DFT results

AgS2SeTa in Cmcm
functional: r2SCAN
energy of mixing from AgTaS3 and AgTaSe3 in the Cmcm structure: 17.63 meV/atom